{"formula": "Zn₂Li₂GeO₅", "sg": "Pnma, #62", "case": "spin-unpolarized", "xc": "r2SCAN", "computed minimum vertical gap between the valence and conduction bands [eV]": 2.16}
{"formula": "Al₃P₃N₈", "sg": "P4₃32, #212", "xc": "HSE06", "computed minimum vertical gap between the valence and conduction bands [eV]": 4.28, "density [g/cc]": 4.13, "energy relative to the most stable decomposition products [meV/atom]": 118}
{"formula": "VCu₃S₃", "sg": "P1̄, #2", "xc": "r²SCAN+rVV10", "computed minimum vertical gap between the valence and conduction bands [eV]": 0.58}
{"formula": "Sr3ZrSe5", "sg": "C2/m", "xc": "r2SCAN", "computed minimum vertical gap between the valence and conduction bands [eV]": 1.78}